Computed values

Compound & Symmetry & Case & Theory & Shortest S-Al distance [Å] & Shortest S-Ru distance [Å] & Distance of S from the nearest ideal Al site (a vacated one) [Å] & Length of S's hop [Å] \\
\hline
tetragonal Ru₂Al₃ & I4/mmm & sulfur interstitial migration, rate-limiting saddle for diffusion confined to the (001) plane, S bonded to 3 Al and 2 Ru, with host Al atoms pushed off their ideal sites & r²SCAN & 2.02 & 2.10 & 1.18 & 2.18 \\